{"compound": "Mn2Fe5Pd3", "space_group": "P2/m", "method": "r2SCAN", "remark": "doubtful: it includes the strain energy of another functional's geometry", "ΔHf [eV atom⁻¹]": 0.1}
{"compound": "Mg2HgZnSeTe3", "space_group": "Amm2", "method": "r2SCAN", "ΔHf [eV atom⁻¹]": -0.8}
{"compound": "AgBiS2", "space_group": "R-3m", "method": "RPA@r²SCAN", "ΔHf [eV atom⁻¹]": -0.4, "lab value": "AgBiS2 (phase not stated): formation enthalpy -118.6 kJ/mol (298 K, EMF)"}
{"compound": "RuRhNiIr", "space_group": "Cmm2", "method": "HSE06", "ΔHf [eV atom⁻¹]": 0.4}